[transition-state theory on rev-vdW-DF2//r²SCAN+rVV10] bare TiN(100), reaction Mo(NtBu)2(NMe2)2 → Mo(NtBu)2(NMe2)* + NMe2* (Mo(NtBu)2(NMe2)2 = bis(tert-butylimido)bis(dimethylamido)molybdenum) at a full inhibitor layer of trimethoxy(propyl)silane (bound by Si(nPr)(OMe)3 → SiC5H13O2* + CH3O*; 1.7 per nm²), 1.78 nm² cell, gas at 10 Pa (remark: not checked against measurements; its electronic state is in doubt; with estimated vibrations): common logarithm of the forward reaction rate coefficient (per second, from the adsorbed state) at 250 °C = -13.5
[r²SCAN+rVV10] t-HfO₂ (100) slab in vacuum (P42/nmc, 8 cation layers), Miller indices refer to a 3.6 × 3.6 × 5.2 Å cell, 1×2 supercell, clean surfaces (remark: not checked against measurements; it may have no barrier to the lower form; only metastable): cation Bader charge averaged over cation layer 7 (layer 1 at the face with the higher vacuum level) = 2.64 e, cation Bader charge averaged over cation layer 8 (layer 1 at the face with the higher vacuum level) = 2.60 e
[r²SCAN ΔSCF on HSE06 geometries] amorphous HfO₂ film on amorphous SiO₂, Si atom (bonded to 3 O at 1.63 to 1.71 Å and 1 Ti at 2.67 Å; bonded to the added Ti; 1.3 Å into the amorphous SiO2 from the interface) at Ti on Hf's site (charge -3; spin moment 1 μB; at the interface) in a stack (remark: atoms' shifts narrowly missed their lab check; one small model of the interface; the mean of any spin-split line; includes a wider rearrangement of the stack; atoms move off their sites; the frozen core made Si's shifts 12% too large in test molecules): Si 2p binding energy shift relative to the average inside the defect-free amorphous SiO₂ = -2.12 eV
[transition-state theory on optB88-vdW//r²SCAN+rVV10] clean ruthenium (0001) surface, reaction Ru(EtCp)2 → C14H17Ru* + H* (by C-H scission; Ru(EtCp)2 = bis(ethylcyclopentadienyl)ruthenium) at a full inhibitor layer of butanethiol (bound by BuSH → C4H9S* + ½ H2; 5.7 per nm²), A = 1.57 nm², P = 10 Pa (remark: not checked against measurements; a structure isn't fully relaxed; from a constrained structure, not a true saddle; with estimated vibrations): activation energy for reaction out of the adsorbed state from the Arrhenius equation at 250 °C = 4.97 eV, common logarithm of the forward reaction rate coefficient (per second, from the adsorbed state) at 250 °C = -35.1, log10 of the reaction probability at 250 °C = -47.2
[RPBE ΔSCF on r²SCAN+rVV10 geometries] clean Si-Co-Si trilayer-terminated CoSi₂(111), C atom (bonded to 2 H, C and S) of intact adsorbed EtSH, adsorbed at an areal density of 0.91/nm² (remark: its lab check passed, but had no case like this): Fermi-referenced C 1s XPS binding energy calibrated to a single measured peak = 284.85 eV
[r²SCAN + Landauer transport] the bcc W(110) / about 10 Å of melt-quenched Ti2ON / bcc W(110) junction, the lowest in energy of 3 small samples, listed from the bottom up, close-packed rows parallel (remark: this method missed its lab check on sharp joins of pure metals; a learned potential made the glass; the film has reacted with the leads): areal resistance = 6.31 fΩ m², ⟨R⟩, average electron reflection probability = 83.5 %, Landauer conductance divided by cross-sectional area = 0.1324 ×10¹⁵ S/m²
[r²SCAN] monoclinic (P21/c) ZrO₂ where Gd and Ga occupy 6.25% and 6.25% of the cation sites and compensating vacancies occupy 3.12% of the O sites, stress-free, Zr₂₈Gd₂Ga₂O₆₂ SQS supercell, one configuration (remark: not checked against measurements): minimum pseudocubic lattice parameter = 5.168 Å, b_pc (a_pc ≤ b_pc ≤ c_pc) = 5.209 Å, longest pseudocubic lattice constant = 5.343 Å
[rev-vdW-DF2] AlH₃I on the Al-terminated (110) surface of Al₃Ta: total net Bader charge summed over the adsorbate atoms = -1.45 e, ΔWF on adsorption, 1.4 nm² per adsorbate = 0.35 eV, highest harmonic vibrational frequency of the adsorbate = 1343 1/cm
[HISS + one-dimensional multiphonon theory with HSE06 coupling] diamond cubic Si [Fd-3m], interstitial Re, net spin 1 μB at charge 0 and 2 μB at charge -1 (remark: the spin is unsure; such values missed their lab check badly, and real capture can be far faster): direct non-radiative multiphonon capture cross-section for electrons at 300 K, defect initially in charge state 0 = 5.6e-16 cm²
[HSE06 (partly with r²SCAN force constants) + T-matrix and Boltzmann transport] rhombohedral indium gallium zinc oxide (ZnInGaO₄) [No. 160], point defect Y_Ga, ordered model, charge q = 0, n_def = 1×10²⁰ cm⁻³ (remark: the same calculation in r2SCAN missed its lab check; the real, disordered material conducts heat much less well): average defect scattering rate of 0.5 THz phonons from the force-constant difference alone = 0.0034 ns⁻¹, average defect scattering rate of 1 THz phonons from the force-constant difference alone = 0.058 ns⁻¹, average defect scattering rate of 1.5 THz phonons from the force-constant difference alone = 0.36 ns⁻¹, average defect scattering rate of 2 THz phonons from the force-constant difference alone = 2.2 ns⁻¹, average defect scattering rate of 3 THz phonons from the force-constant difference alone = 33 ns⁻¹, average defect scattering rate of 4 THz phonons from the force-constant difference alone = 31 ns⁻¹
[PBEsol] a 6-atom Rh cluster on bare RuAl(110), unreacted with the surface (remark: the same calculation in r2SCAN+rVV10 missed its lab check; a larger cell may hold a lower, longer shape): energy of the heaped or upright form less the flat-lying form = 1.17 eV
[PBEsol] Chevrel phase LiMo₆Se₈ [No. 148], DFT-r2SCAN optimised crystal structure: Fermi velocity averaged over the Fermi surface = 1.76 ×10⁵ m/s
[r²SCAN+rVV10//rev-vdW-DF2] dissociation step AlH₃(N(CH₃)₃)(ad) → AlH₃(ad) + N(CH₃)₃(ad) on the Rh(111) slab (remark: this method puts whole depositions too far uphill; the slab's lower magnetic state isn't used): energy change of the surface reaction, each species adsorbed on its own = 0.40 eV
[HSE06] interstitial-type O defect near the boundary of non-crystalline Al₂O₃ on non-crystalline InGaZn₄O₇, interface #2, 0.6 Å into a-InGaZn₄O₇, bonds: In ×1, O ×1, Zn ×1 for charge 0 and Al ×1, In ×2, Zn ×1 for charge -2 (remark: one site in one model; the glass itself may hold the carrier; not converged with the cell's size; this method missed its lab check; includes rebonding): mass-weighted displacement ΔQ between charge states 0 and -2 = 14.3 amu^½ Å
[r²SCAN with semicore states] amorphous 4:2:3 indium-gallium-zinc oxide, In atom (bonded to 5 O at 2.06 to 2.29 Å), sample 5, generated by quenching, no defect introduced (remark: such values missed their lab check, which had only other elements; a learned potential made the glass): quadrupole coupling constant C_Q of ¹¹⁵In = -115 MHz
[r²SCAN+rVV10] free-standing α-Al₂O₃ in the corundum structure (R3̄c, (112̄0) slab, thickness = 6 cation layers), indices based on a 4.8 × 4.8 × 13.0 Å unit cell, bare surfaces (remark: not checked against measurements; the k-mesh can miss a band edge): electron affinity (EA) based on the bulk conduction band edge, averaged over the top and bottom surfaces = 1.64 eV
[PBE0-D3(BJ) on r²SCAN+rVV10 geometries] glassy ZrO₂, reaction Zr-O + HCl → Zr-Cl + H-O of one molecule with one Zr-O bond, attack on Zr bonded to 7 O, cleaving one typical 2.18 Å bond to O that links 3 Zr, at 102° and 103° to that bond (remark: a learned potential made the glass): computed electronic gap of the cell at k = 0 before the gas molecule enters = 5.95 eV
[optB88-vdW//rev-vdW-DF2] elementary step NbF₃* + * → NbF₂* + F* on NbSi₂(101̄2) with Si termination (remark: the same calculation in rev-vdW-DF2 missed its lab check; the surface itself rearranges; no saddle, as the path falls straight to the products): maximum energy along the proposed reaction path, relative to the adsorbed reactant = 0.12 eV
[r²SCAN] wurtzite AlN alloyed with Mg and Ta at 25% and 12.5% of the cation sites, respectively, (0001)-oriented film at 0% epitaxial strain, biaxial, one Al₃₀Mg₁₂Ta₆N₄₈ special quasirandom structure, uniform switching through the hexagonal layered (h-BN-type) phase (remark: the same calculation in r2SCAN+rVV10 missed its lab check; real films switch at far lower fields): homogeneous-switching coercive field from the path's steepest slope, forward = 22.9 MV/cm, intrinsic coercive field for backward switching, from the steepest slope of the energy path = 21.5 MV/cm
[PBE0-D3(BJ)] gas-phase reaction ReI4 → ReI3 + I (remark: a ground state's spin is unsure): Re-I bond length to the leaving ligand in the reactant = 2.559 Å, Σ(Wiberg-Mayer bond orders) to the leaving ligand = 1.03, relaxed force constant of the dissociating bond = 188 N/m, Bader charge of the leaving ligand in the reactant = -0.24 e, D_e (frozen fragment geometries) = 270 kJ/mol
[r²SCAN] α-quartz SiO2 [P3221], interstitial O next to interstitial O, charge +1, C1 but nearly C2 symmetry: O-O bond distance at the defect site = 1.164 Å, total spin moment m_spin = 1 Bohr magnetons
[r²SCAN] wurtzite gallium(III) nitride, F_N-Mg_Ga complex, defect charge of +1: Ga Bader charge (mean of 2 atoms, 4.0 Å from defect centre) = 1.61 e, N Bader charge (mean of 2 atoms, 4.0 Å from defect centre) = -1.60 e
[TASK on r²SCAN geometries] SiGe (F-43m) with Sn on 6.25% of the Ge sites (1.5×10²¹ cm⁻³), ordered alloy, periodic array of neutral dopants, at the undoped r2SCAN lattice, no spin-orbit coupling (remark: not checked against measurements): E_V(doped) − E_V(undoped) with the host cores aligned = 0.052 eV, VBM spectral weight = 98 %, Sn share of the VB edge = 5.9 %, CBM shift upon doping, with host-core alignment = 0.003 eV, Bloch character retained by the conduction band edge = 99 %, proportion of the CBM wavefunction residing on Sn = 3.8 %
[r²SCAN+rVV10] 8-formula-unit perovskite CaTiO₃ cell containing 1 Mg and 2 Ta in place of Ti atoms, lowest-energy config. found, stress = 0, SG P1, pseudocubic a ≤ b ≤ c (remark: this method missed its lab check; the cell is polar, so this may be a frozen ferroelectric's response): soft-mode wavenumber along a = 83 1/cm, soft phonon frequency for polarization along b = 74 1/cm, soft TO mode frequency for E ∥ c = 133 1/cm, fraction of the a-axis ionic permittivity due to the soft mode = 0.15, Δε_soft/ε_ion along b = 0.41, soft-mode share of the c-axis lattice permittivity = 0.20